DFT results

Task: estimate the DFT (r2SCAN) result for LiAgP<sub>2</sub> in Cc.
Answer: mean electron effective mass 0.44 m_e

Task: estimate the r2SCAN+rVV10 result for Ba<sub>4</sub>OSe<sub>3</sub> in Pmm2.
Answer: mean electron effective mass 0.45 m_e

Q: What does DFT (r2SCAN) give for CaLaCuSe<sub>2</sub>S in Cmcm?
A: The mean electron effective mass is 0.78 m_e.

Task: estimate the r2SCAN+rVV10 result for Sr2TbPaP4 in P2/m, no. 10.
Answer: mean electron effective mass 0.39 m_e

Q: What does hybrid DFT (HSE06) give for 2Ha-TaSe<sub>2</sub>?
A: The mean electron effective mass is 1.80 m_e.

Q: What does DFT (r2SCAN) give for Dy(IO<sub>3</sub>)<sub>3</sub> in P2<sub>1</sub>/c?
A: The mean electron effective mass is 3.60 m_e.

Task: estimate the r2SCAN+rVV10 result for Rb3TlPa2Se6 in C2/m.
Answer: mean electron effective mass 16.00 m_e

Task: estimate the r2SCAN+U result for MnInMoF<sub>6</sub> in P-31c.
Answer: mean electron effective mass 0.93 m_e

Q: What does r2SCAN+rVV10 give for C<sub>4</sub>H<sub>16</sub>Br<sub>6</sub>N<sub>2</sub>Sn in Pnnm?
A: The mean electron effective mass is 0.85 m_e.

Q: What does r2SCAN+rVV10 give for AgZrCl6 in C2/m?
A: The mean electron effective mass is 6.80 m_e.

Q: What does r2SCAN+U+rVV10 give for Fe<sub>2</sub>PoBr<sub>8</sub> in C2/m?
A: The mean electron effective mass is 1.50 m_e.

Q: What does r2SCAN+rVV10 give for Rb<sub>2</sub>CaZrSe<sub>4</sub> in P2/m?
A: The mean electron effective mass is 0.65 m_e.

Q: What does r2SCAN+rVV10 give for Zn2PdCl8 in C2/m?
A: The mean electron effective mass is 19.00 m_e.

Task: estimate the DFT (r2SCAN) result for Eu<sub>2</sub>(C<sub>2</sub>O<sub>4</sub>)(HPO<sub>3</sub>)<sub>2</sub>·4H<sub>2</sub>O in P-1.
Answer: mean electron effective mass 18.00 m_e

Task: estimate the r2SCAN+rVV10 result for YICl in C2/m.
Answer: mean electron effective mass 1.40 m_e

Task: estimate the DFT (r2SCAN) result for SrYAgS<sub>3</sub> in Pnma.
Answer: mean electron effective mass 0.78 m_e

Q: What does r2SCAN+U+rVV10 give for RbTlCoBr<sub>4</sub> in P2<sub>1</sub>/m?
A: The mean electron effective mass is 10.00 m_e.

Task: estimate the DFT (r2SCAN) result for metanatrolite (Na<sub>2</sub>Al<sub>2</sub>Si<sub>3</sub>O<sub>10</sub>) in C2.
Answer: mean electron effective mass 0.48 m_e

Task: estimate the r2SCAN+U+rVV10 result for FrVCl<sub>3</sub> in P6<sub>3</sub>/mmc.
Answer: mean electron effective mass 5.00 m_e

Task: estimate the r2SCAN+U+rVV10 result for RbPbMnCl<sub>5</sub> in C2/c.
Answer: mean electron effective mass 2.30 m_e

Q: What does r2SCAN+U give for LaNiTeO6 in C2, no. 5?
A: The mean electron effective mass is 3.50 m_e.

Q: What does r2SCAN+U give for ZnV2O4 in P1?
A: The mean electron effective mass is 17.00 m_e.

Task: estimate the r2SCAN+rVV10 result for CsK<sub>2</sub>Ag<sub>3</sub>Sb<sub>2</sub> in R-3m.
Answer: mean electron effective mass 0.29 m_e

Q: What does DFT (r2SCAN) give for SrCa(O2)2 in C2/m?
A: The mean electron effective mass is 0.75 m_e.

Task: estimate the r2SCAN+rVV10 result for C<sub>14</sub>H<sub>15</sub>ClN<sub>2</sub>O in P-1.
Answer: mean electron effective mass 14.00 m_e

Q: What does r2SCAN+U+rVV10 give for NiUCl<sub>6</sub> in C2/m?
A: The mean electron effective mass is 11.00 m_e.

Task: estimate the r2SCAN+rVV10 result for Rb<sub>3</sub>KTl<sub>2</sub>Br<sub>6</sub> in C2/m.
Answer: mean electron effective mass 0.59 m_e

Task: estimate the DFT (r2SCAN) result for Rb<sub>3</sub>AsO<sub>4</sub> in Pnma.
Answer: mean electron effective mass 0.46 m_e

Q: What does DFT (r2SCAN) give for La<sub>2</sub>(SeO<sub>4</sub>)<sub>3</sub> in C2/c?
A: The mean electron effective mass is 1.70 m_e.

Q: What does r2SCAN+rVV10 give for C<sub>19</sub>H<sub>10</sub>ClNO<sub>4</sub> in Cc?
A: The mean electron effective mass is 6.30 m_e.

Task: estimate the DFT (r2SCAN) result for TlP2IO8 in C2/m.
Answer: mean electron effective mass 1.10 m_e

Task: estimate the DFT (r2SCAN) result for BaCuP in P-6m2.
Answer: mean electron effective mass 1.30 m_e